## amorphous Al2O3 with 7.2 OH per nm², surface O atom (bonded to H and 2 Al; donating an H bond to O; 2.5 Å below the adsorbate-free surface's top heavy atom) beside intact adsorbed SiH2, coverage 0.90 per nm²
r2SCAN ΔSCF on r2SCAN+rVV10 geometries results
remark: its lab check passed, but had no case like this; one small patch, and a learned potential made the glass; the surface is metastable, as it has a lower form; at best metastable, as a reacted form is lower; a bond of the surface opens
O 1s XPS peak position on a binding-energy scale zeroed at the adsorbate-free surface's vacuum level and calibrated with one measured line: 538.14 eV
O 1s binding energy shift relative to the substrate peak: 2.11 eV
initial-state contribution to the substrate-referenced oxygen 1s binding-energy shift: 1.56 eV
relaxation contribution to the O 1s chemical shift with respect to the substrate peak: 0.55 eV

## polar orthorhombic (Pca21) Hf0.5Zr0.5O2 with Ge on 6.25% of the cation sites, (111) film at +2% biaxial strain, one quasi-random Hf15Zr15Ge2O64 cell, lowest unconstrained path found for polarization reversal in 32 formula units
LDA results
remark: not checked against measurements
polarisation switching barrier: 18.6 meV per formula unit

## Ca-Zr co-doped wurtzite Al0.75Sc0.25N with 4.17% Ca and 4.17% Zr on the cation sites, no applied stress, one SQS realization with cell contents Al32Sc12Zr2Ca2N48
LDA results
remark: the same calculation in r2SCAN+rVV10 missed its lab check
thickness-extensional coupling factor squared, k_t²: 21.0 %

## hydroxyl-terminated monoclinic HfO2(-111) with 2.3 terminal and 2.3 bridged OH per nm², band of the antisymmetric C-H stretch of CH3 bonded to C (2 modes per cell) at the reacting site after the step O-H* + ZnEt2 → O-ZnEt* + C2H6, cell area 1.3 nm²
PBEsol results
remark: not checked against measurements; the product may have lower forms
IR intensity per cell with the field normal to the surface: 30 km/mol

## ZnTe (zinc telluride) [F-43m, No. 216], intrinsic SF on (111), 2% biaxial tensile strain in the plane
PBEsol on r2SCAN geometries results
remark: not checked against measurements
fault energy per unit area: 29.2 mJ/m²

## gas-phase silylation reaction CuCl + SiH2Cl2 → Cu(SiHCl2) + HCl
transition-state theory with Eckart tunneling on r2SCAN-D4//ωB97X-D3(BJ) results
remark: not checked against measurements
log10 of the high-pressure-limit rate constant (cm³ molecule⁻¹ s⁻¹) at 100 °C: -16.4
log10 of the high-pressure-limit rate constant (cm³ molecule⁻¹ s⁻¹) at 200 °C: -15.6
log10 of the high-pressure-limit rate constant (cm³ molecule⁻¹ s⁻¹) at 300 °C: -15.0
log10 of the high-pressure-limit rate constant (cm³ molecule⁻¹ s⁻¹) at 400 °C: -14.6

## rutile (titanium(IV) oxide), Fe_Ti defect, charge +2, spin 2, about Cs symmetry, nucleus: Ti with 6 O at 1.86 to 2.08 Å, 2.98 Å from the atom with the most spin
r2SCAN on HSE06 geometries results
remark: not checked against measurements
CQ(⁴⁷Ti): 16.3 MHz

## an isolated pair of neutral Cr atoms, lowest electronic state found
scalar-relativistic r2SCAN results
highest occupied orbital eigenvalue εH at 0.2 Å: -3.13 eV
highest occupied orbital eigenvalue εH at 0.25 Å: -5.72 eV
highest occupied orbital eigenvalue εH at 0.3 Å: -5.78 eV
highest occupied orbital eigenvalue εH at 0.35 Å: -5.38 eV
highest occupied orbital eigenvalue εH at 0.4 Å: -4.95 eV
highest occupied orbital eigenvalue εH at 0.45 Å: -5.14 eV

## amorphous Si28B24N54C8H10 cell representing SiBCN with 8 at.% H, one CH4 molecule, min.-energy site, 1 cell, d(center–nearest atom) = 3.06 Å in pristine glass, min. contact d(H···B) = 2.61 Å
r2SCAN+rVV10 results
remark: not checked against measurements; the glass is a bond-switching model; bonds of the glass change; for the intact gas, which may also react with the glass; counted from a lower form of the glass
E_sol (vs. free gas, < 0 if bound): -0.34 eV
zero-point energy (ZPE) contribution to the energy of solution: 0.06 eV

## a-InZnO (In:Zn = 1:1), O atom (bonded to 3 In and 1 Zn; 3.80 Å from the defect) at interstitial H (charge +1; as a hydroxyl; nearest metals In at 2.3 Å, Zn at 2.5 Å, In at 2.6 Å, In at 2.6 Å and In at 2.9 Å)
LAK on r2SCAN geometries results
remark: such values missed their lab check; a learned potential made the glass
electric quadrupole coupling constant C_Q of the O-17 nucleus: 2.28 MHz

## amorphous oxide with a metal composition of In:Ga:Zn = 1:1:2, H atom (neighbours Zn at 1.69 Å (which has 3 O), Zn at 1.72 Å (3 O); nearest O at 2.66 and 2.77 Å) at interstitial H (charge -1; as H on metal; nearest metals Zn at 1.7 Å, Zn at 1.7 Å, Zn at 2.7 Å, In at 2.9 Å and Zn at 3.0 Å)
HSE06 on r2SCAN geometries results
remark: such values missed their lab check, which had only other elements; a learned potential made the glass; usually not the lowest form at this charge
nuclear quadrupole coupling constant C_Q of ²H: 0.048 MHz
quadrupole asymmetry parameter η: 0.61

## gas-phase reaction Si(OCH3)3(CH2CH2CH3) + cyclo[NHSiH2NHSiH2] → Si(OCH3)2(CH2CH2CH3)(cyclo[NSiH2NHSiH2]) + CH3OH, second reactant: a molecular model of a silazane ring of two Si; surface modeled: silicon nitride
transition-state theory with Eckart tunneling on PBE0-D3(BJ)//ωB97X-D3(BJ) results
remark: not checked against measurements; a structure keeps a stray imaginary mode
log10 of the high-pressure-limit rate constant (cm³ molecule⁻¹ s⁻¹) at 100 °C: -31.7
log10 of the high-pressure-limit rate constant (cm³ molecule⁻¹ s⁻¹) at 200 °C: -28.5
log10 of the high-pressure-limit rate constant (cm³ molecule⁻¹ s⁻¹) at 300 °C: -26.4
log10 of the high-pressure-limit rate constant (cm³ molecule⁻¹ s⁻¹) at 400 °C: -24.8

## Si-N bond breaking by HF(aq) in SiCN modeled as a Si(OH)3-NHCH3 cluster, associative attack at 1 molar etchant, with 3 more water molecules included explicitly
PBE0-D3(BJ)/SMD//B3LYP-D4 results
remark: this method missed its lab check; the change with temperature is unreliable; ωB97M-V's Si-N barriers are far below those from measured etch rates
log10 of the per-bond transition state theory rate in s⁻¹ at 80 °C in 1 M etchant: 9.7

## Zn-Zr co-doped wurtzite GaN with 25% Zn and 25% Zr on the cation sites, zero stress, single Ga24Zn12Zr12N48 SQS, homogeneous polarization switching via the nonpolar h-BN-like phase
HSE06 on r2SCAN+rVV10 geometries results
remark: not checked against measurements
polarisation switching barrier: 191.2 meV per formula unit

## amorphous InGaZnO4 of low density (5.53 g/cm³), O atom (bonded to 2 In and 2 Zn; 3.15 Å from the defect) at interstitial H (charge +1; as a hydroxyl; nearest metals Zn at 2.3 Å, Ga at 2.5 Å, In at 2.6 Å, Zn at 2.8 Å and In at 2.9 Å)
r2SCAN results
remark: not checked against measurements; a learned potential made the glass; without the cell's charged background, about 0.2 eV higher per unit of positive charge; with the core hole its sign may differ
initial-state O 1s core-level binding energy shift relative to the O average in the defect-free film: 0.00 eV
initial-state O 1s core-level binding energy shift relative to the same atom in the defect-free structure: 0.07 eV

## gas-phase dissociative ionization e⁻ + PhEt → Ph + C2H5⁺ + 2 e⁻, parent molecule: ethylbenzene
ωB97M-V//ωB97X-D3(BJ) results
thermochemical threshold Eth(0 K): 12.34 eV

## TiO2:La (rutile, 2 La_Ti + 1 V_O in 8 f.u.), most stable configuration found, (101)-oriented film pseudomorphic on SnO2, P1 symmetry
r2SCAN+rVV10 results
remark: not checked against measurements; the rutile cell is probably only metastable; the rutile cell is partly reconstructed; for one orientation of the dopants
⟨Ti–X⟩ bond length: 1.880 angstrom
shortest Ti bond length: 1.722 angstrom
effective CN of Ti atoms: 4.7
largest titanium shift from the ideal position: 0.75 angstrom
⟨La–X⟩ bond length: 2.422 angstrom
shortest La bond length: 2.311 angstrom

## normal spinel magnesium aluminium oxide, B_Al defect
r2SCAN results
remark: this charge state isn't settled
net atomic charge of B from Bader analysis, defect charge state +3: 2.43 e
net atomic charge of B from Bader analysis, defect charge state 0: 2.43 e
net atomic charge of B from Bader analysis, defect charge state -2: 0.86 e

## beta-Si3N4 [P63/m], Mn on Si's site, charge +1, spin 1, about Cs symmetry, nucleus: Si with 4 N at 1.72 to 1.78 Å, 3.02 Å from the atom with the most spin
r2SCAN on HSE06 geometries results
remark: the isotropic part lacks core polarization
²⁹Si a_iso: -9.06 MHz
A_dip(²⁹Si) (A∥ = A_iso + 2A_dip): -1.03 MHz

## one Hf atom on free-standing monolayer 1H-TaS2 with one Ta vacancy, at the transition state for passing through
rev-vdW-DF2 results
distance from the sheet's mid-plane: 2.26 angstrom
net Bader charge of Hf: 1.91 e
local magnetic moment on the Hf atom from Hirshfeld partitioning: 0.00 Bohr magnetons
total magnetisation: 0 Bohr magnetons
closest Hf–S distance: 2.33 angstrom
deformation energy of the sheet: 1.29 eV

## amorphous hydrogenated silicon carbonitride (a-SiCN:H) containing 39 at.% hydrogen (Si36N22C28H54 model), reaction Si-N + HF → Si-F + H-N of one molecule with one Si-N bond, averaged over 3 representative bonds
r2SCAN on r2SCAN+rVV10 geometries results
remark: the same calculation in r2SCAN+rVV10 missed its lab check on reaction energies; the glass is a bond-switching model; at some sites the attacked bond doesn't fully break
E(product) − E(empty glass) − E(free molecule): -0.14 eV

## Si(100)-(2×1), with one H on each dimer atom, reaction Si-H* + Si(nPr)(OMe)3 → Si-Si(nPr)(OMe)2* + MeOH (ligand exchange on a hydrogen-ended surface), 1.18 nm² cell
r2SCAN+rVV10 results
remark: not checked against measurements
Ea from the adsorbed state: 1.87 eV
apparent activation energy (TS relative to the separated reactants): 1.38 eV
ΔE‡_rev (adsorbed products): 1.09 eV
energetic span δE, max(Ej − Ei) with state j after state i, desorption included: 1.87 eV

## Ti at the Σ5 (210)[001] symmetric tilt grain boundary in bcc Mo, 1.13 solute atoms/nm²
PBEsol results
remark: the same calculation in r2SCAN missed its lab check; the solute's site lies off the boundary plane
solute segregation energy from its most stable site in bulk Mo to the most favourable segregation site (negative for exothermic segregation): 0.06 eV

## amorphous oxide with a metal composition of In:Ga:Zn = 1:2:1, O atom (bonded to 2 Ga and 1 Zn; 2.55 Å from the defect) at interstitial H (charge -1; as a hydroxyl; nearest metals Zn at 2.5 Å, Zn at 2.5 Å, Zn at 2.5 Å, Ga at 3.2 Å and Ga at 3.2 Å)
r2SCAN results
remark: not checked against measurements; a learned potential made the glass; metals trap two of the electrons, and in HSE06 such forms are almost never as stable as charge +1; includes a lasting rearrangement of the glass; without the cell's charged background, about 0.2 eV higher per unit of positive charge; with the core hole its sign may differ
initial-state O 1s core-level binding energy shift relative to the O average in the defect-free film: 0.43 eV
initial-state O 1s core-level binding energy shift relative to the same atom in the defect-free structure: 0.07 eV

## reaction Co(CO)(NO)(g) + e⁻ → Co(NO)⁻(g) + CO⁺(g) + e⁻
B2GP-PLYP-D3(BJ)//ωB97X-D3(BJ) results
remark: not checked against measurements
thermochemical threshold Eth(0 K): 14.97 eV

## HfOsSi [P-62m]
r2SCAN results
remark: not checked against measurements; the lattice has imaginary phonons at 295 K in one or more functionals
Hf s-orbital share of the PDOS at EF: 2 %
Hf p contribution to the projected density of states at the Fermi level: 1 %
percentage Hf d character of the projected density of states at the Fermi level: 36 %
Os s-orbital share of the PDOS at EF: 1 %
Os p contribution to the projected density of states at the Fermi level: 3 %
percentage Os d character of the projected density of states at the Fermi level: 40 %

## gas-phase reaction TeH(NHMe) → TeH + NHMe
a collision-limit estimate on ωB97M-V//PBE0-D3(BJ) results
remark: not checked against measurements; spin-orbit coupling is treated only roughly
upper bound on log10(k∞/s⁻¹) at 200 °C: -2.6
upper bound on log10(k∞/s⁻¹) at 300 °C: 0.9
upper bound on log10(k∞/s⁻¹) at 400 °C: 3.3

## gas-phase reaction HfCp2Cl2 + C6H5OH → Hf(OC6H5)Cp2Cl + HCl, second reactant: a molecular model of a phenolic hydroxyl; surface modeled: an oxidised carbon mask, or a resist
transition-state theory with Eckart tunneling on ωB97M-V//ωB97X-D3(BJ) results
remark: not checked against measurements
log10 of the high-pressure-limit rate constant (cm³ molecule⁻¹ s⁻¹) at 100 °C: -19.2
log10 of the high-pressure-limit rate constant (cm³ molecule⁻¹ s⁻¹) at 200 °C: -18.7
log10 of the high-pressure-limit rate constant (cm³ molecule⁻¹ s⁻¹) at 300 °C: -18.4
log10 of the high-pressure-limit rate constant (cm³ molecule⁻¹ s⁻¹) at 400 °C: -18.1

## SiGe (F-43m) with Sn replacing 3.12% of the Ge atoms (7.3×10²⁰ cm⁻³), ordered alloy, periodic dopants in charge state q = 0, undoped lattice parameters from r2SCAN, w/o SOC
HSE06 on r2SCAN geometries results
remark: not checked against measurements
electron–dopant scattering potential (rms matrix element × cell volume) for states 0.57 Å⁻¹ apart and 0.04 eV from the band edge: 12 eV Å³

## α-AlF3(11-20) surface, reaction AlH* + 2 F* → Al vacancy + AlHF2(g) at a top Al atom (originally bonded to 5 F), 1.39 nm² surface cell
r2SCAN+rVV10 results
remark: not checked against measurements
ΔE_des of the etch product: 4.13 eV

## intermediate of the gas-phase ligand exchange Pt(MeCp)(CH3)3 + Al(CH3)3 → Pt(CH3)4 + Al(MeCp)(CH3)2, spin singlet, original and newly formed bonds coexisting
ωB97X-D3(BJ) results
molar entropy at 298 K and 1 bar referenced to the isolated reactants: -226.3 J/(mol K)
additional inter-reactant Pt–Al bond distance: 2.48 angstrom
order of the additional platinum-aluminum bond between the two reacting species from Mayer analysis: 0.24
additional inter-reactant Pt–C bond distance: 2.36 angstrom
order of the additional platinum-carbon bond between the two reacting species from Mayer analysis: 0.35
net Hirshfeld charge on the first reactant moiety: 0.05 e

## CaTiO3 crystallized in a perovskite lattice, (001) film clamped to the lattice of LaNiO3, space group P21/m, pseudocubic axes a ≤ b, single domain at 0 K and fixed strain
LDA results
remark: the same calculation in r2SCAN+rVV10 missed its lab check; r2SCAN+rVV10 overestimates undoped CaTiO3's permittivity
large-signal out-of-plane permittivity over ±1 MV/cm: 154
field-induced polarization perpendicular to the film at 1 MV/cm: 13.52 μC/cm2
electrostatic energy density stored at 1 MV/cm along the film normal: 5.64 J/cm³